Simulation summary

crystal  space group  case  functional  remark  result
orthorhombic Ta₂O₅  Pmmn, no. 59  -  GGA-PBEsol  -  relative energy E_rel (reference: C2/m structure) -132.0 meV/atom
HfWSbP  Imm2  +2.4% biaxial strain in the (001) plane, other dimensions held  PET-MAD-S 1.6 (machine-learned potential)  -  strain energy E_s 23.97 meV/atom; mean in-plane stress σ_∥ (positive = tensile) 8.043 GPa
trigonal PbMgS₂  P3m1, no. 156  -  r²SCAN  -  effective mass of electrons 0.52 mₑ
trigonal ordered Cd₀.₃₇₅Zn₀.₆₂₅S  P3m1, no. 156  -  PET-MAD-S 1.6 (machine-learned potential)  -  single-crystal elastic constant C44 18.97 GPa
trigonal In₂AuSb₃  P3̄m1, no. 164  -  revPBE+D3(BJ)  -  density of electronic states g(E) within roughly 0.2 eV on either side of the Fermi level 0.547 states/eV per atom
monoclinic W₂Mo₂Te₅SSe₂  Cm, no. 8  (100) plane strained biaxially by +1.2%  r2SCAN+rVV10  -  a-axis length 28.12 Å; b 3.473 Å; lattice constant c 6.007 Å; crystallographic density D_x 8.039 g/cm³; mean nearest-neighbor separation 2.589 Å; shortest bond length from Te to its first coordination sphere 2.714 Å
cubic Ba₄HfSn₃O₁₂  Im3̄m, no. 229  -  SevenNet-0 (machine-learned potential)  -  G_H 85.28 GPa; Young's modulus E in the Hill approximation 213.3 GPa; single-crystal elastic constant C11 256.7 GPa; single-crystal elastic constant C12 85.42 GPa; single-crystal elastic constant C44 85.04 GPa; ν_VRH 0.251
orthorhombic TiVSi₄  Amm2, no. 38  -  LDA  -  density of electronic states g(E) within roughly 0.2 eV on either side of the Fermi level 0.503 states/eV per atom
PtSe2  -  sheet  GGA-PBEsol  -  softest optical mode frequency at q = 0 (negative if unstable) 177.9 cm^-1
CaHgOS  P63mc  +0.8% biaxial strain in the (0001) plane  SevenNet-0 (machine-learned potential)  without LO-TO splitting  top zone-centre optical mode 462 cm^-1
α-MgCl₂  R3̄m, no. 166  -  PBE+D3(BJ)  -  single-crystal elastic constant C33 23.86 GPa; single-crystal elastic constant C44 5.32 GPa; ν_VRH 0.259
orthorhombic Mo₂NbGe₆  C222, no. 21  -  GGA-PBE  -  density of electronic states g(E) within roughly 0.2 eV on either side of the Fermi level 0.405 states/eV per atom